Crystal	Space group	System	Method	Result	experiment
tetragonal copper ruthenium oxide (CuRuO$_4$)	I4$_1$md	neutral missing oxygen atom (V$_{O}$)	r²SCAN with the RPA's correction	O vacancy formation energy with RPA correction 0.76 eV	-
rhombohedral C3A (Ca$_3$Al$_2$O$_6$)	R3c	-	DFT (r2SCAN)	net spin moment 0.00 μB/atom	-
tetragonal Al2 As1 Sb1	I-42d	-	hybrid DFT (HSE06)	calculated VBM–CBM gap 1.83 eV	-
trigonal manganese(II) antimonate (MnSb$_2$O$_6$)	P-31m	-	r²SCAN+rVV10	shear modulus 62 GPa; Young's modulus 162 GPa	-
orthorhombic yttrium tungstate	-	(1 0 0)-oriented surface	the study of adsorption in HSE06+D4 (starting from r²SCAN's structures)	OH adsorption energy (HSE06+D4) 2.10 eV	-
L12 CoNi$_3$	-	(2 2 1)-oriented surface	DFT (r2SCAN)	work function φ 4.61 eV	-
perovskite SrBiO$_3$	-	-	hybrid DFT (HSE06)	calculated min. direct gap 2.26 eV; D$_{calc}$ 7.45 g/cm³; decomposition energy ΔE$_d$ (compound minus competing phases) 11 meV/atom	-
orthorhombic Ge1 N4 Pr6	Cmcm	-	DFT (r2SCAN)	formation energy from the elements -1.29 eV atom⁻¹	-
monoclinic zinc indium aluminum sulfide (ZnInAlS$_4$)	P2$_1$/m	-	the study of doping limits (r²SCAN+rVV10, against HSE06's band edges)	p-type doping limit above the VBM 1.34 eV; n-type dopability limit below the conduction-band minimum (CBM) 0.72 eV; lesser of the p-type doping limit above E$_V$ and the n-type doping limit below E$_C$ 0.72 eV	-
tetragonal Fe-Co-Al compound FeCo$_3$Al$_2$	P4/mmm	(1 0 3)-oriented surface	DFT (r2SCAN)	specific surface energy 2.45 J m-2	-
rhombohedral rhodium thallium lead sulfide (Rh$_3$TlPbS$_2$)	R-3m	-	r²SCAN+rVV10	formation energy from the elements -0.48 eV atom⁻¹	-
Pd7In5	C2/m	-	DFT (r2SCAN)	formation energy from the elements -0.49 eV atom⁻¹	-
hexagonal tungsten dinitride (WN$_2$)	P6$_4$22	-	DFT (r2SCAN)	formation energy from the elements -0.30 eV atom⁻¹	-
LaZn4	Cmcm	-	DFT (r2SCAN)	net spin moment 0.00 μB/atom	-
Al	Fm-3m	(111) surface	DFT (r2SCAN)	work function φ 4.09 eV	work function 4.3 eV (single crystal, (111) face)
Ni2SbTe2	P63/mmc	-	rVV10	calculated VBM–CBM gap 0.00 eV	-